Computed values

[LDA] β-BaV2P4O14, chlorine-on-oxygen substitution (site 5 of 7), 1 out of 28: net spin moment of the cell = 9 μB, largest spin moment on one atom = 2.055 μB